First-principles data

## gaseous Cu(nacnac)(OH2), name: aqua(N,N'-dimethyl-2,4-pentanediiminato)copper
ωB97M-V//ωB97X-D3(BJ) results
remark: a structure keeps a stray imaginary mode
ΔE_relax (cation, neutral geometry → cation geometry): -0.17 eV

## gaseous Pd(NH2)(hfac), name: amido(hexafluoroacetylacetonato)palladium
ωB97M-V//ωB97X-D3(BJ) results
ΔE_relax (cation, neutral geometry → cation geometry): -0.81 eV
energy of the optimised anion relative to the vertically formed anion: -0.58 eV

## gaseous Mg(OH)(acac), name: (acetylacetonato)(hydroxo)magnesium
ωB97M-V//ωB97X-D3(BJ) results
ΔE_relax (cation, neutral geometry → cation geometry): -0.39 eV

## gaseous ScPhCl2, name: dichloro(phenyl)scandium
ωB97M-V//ωB97X-D3(BJ) results
E(cation, rearranged minimum) − E(cation, neutral geometry): -1.50 eV
energy change on anion relaxation after vertical electron attachment (with structural rearrangement): -0.54 eV